Simulation summary

formula & case & theory & remark & total energy referenced to the perovskite polymorph [meV per formula unit] \\
\hline
RbNbO₃ defect pyrochlore & no external stress & GGA-PBEsol & not checked against measurements; the perovskite cell is probably only metastable; the defect-pyrochlore cell's phonons weren't tested & 41.2 \\